According to PW91, Ca2ZrTiO6 (P4/mmm, #123) has a computed energy gap of 1.7 eV.